Calculated properties

In2Ga3As4Sb in R3m
functional: PET-MAD-S 1.6 (machine-learned potential)
formation energy: -0.35 eV atom⁻¹

pyrochlore Hf2La2O7
functional: r²SCAN
theoretical bandgap energy: 4.76 eV
expt.: Hf2La2O7 (Fd-3m): band gap 5.6 eV (film, photoconductivity)

PdZr2 in I4/mcm
functional: HSE06
average DOS within approximately ±0.2 eV of the Fermi level: 0.782 states/eV per atom
stiffness matrix element C11: 156.1 GPa
stiffness matrix element C12: 158.6 GPa
stiffness matrix element C13: 83.46 GPa
stiffness matrix element C33: 209.8 GPa
stiffness matrix element C44: 5.44 GPa

PtSr2H4 in I4/mmm, biaxially strained by +2% in the (001) plane
functional: optB88-vdW
remark: without LO-TO splitting
top zone-centre optical mode: 1984 1/cm